| Formula | Case | Method | Remark | log10(kf/s⁻¹) at 200 °C | log10(kf/s⁻¹) at 300 °C | log10(kf/s⁻¹) at 400 °C |
|---|---|---|---|---|---|---|
| SiHCl3* → SiCl3* + H* on F-precovered, Si-terminated tetragonal MoSi2(112) (16.9 F/nm²) | 1.24 nm² cell | harmonic transition-state theory on r²SCAN+rVV10//rev-vdW-DF2 | the same calculation in rev-vdW-DF2 missed its lab check on clean surfaces' barriers; the surface itself rearranges; the layer has a lower arrangement that the search missed; the layer rearranges into a higher form than its reference, and a lower one may exist; may include a further rebuilding of the surface; further bonds break past the saddle | -27.0 | -20.1 | -15.3 |